1. Co3 Pd5 [P4/mmm, #123]: r2SCAN magnetic moment per atom 0.98 Bohr magnetons per atom